A Ga atom (bonded to 4 O; 2.67 Å from the defect) at interstitial H (charge -1; as a hydroxyl; nearest metals Ga at 2.7 Å, In at 2.8 Å, In at 2.8 Å, Zn at 2.9 Å and In at 2.9 Å) in non-crystalline InGaZnO$_4$ was studied in r2SCAN (remark: such values missed their lab check; a learned potential made the glass; it may ionize in a larger cell; metals trap two of the electrons, and in HSE06 such forms are almost never as stable as charge +1), where its C_Q(⁷¹Ga) equals 18.5 MHz and its asymmetry parameter of the nuclear quadrupole interaction equals 0.69.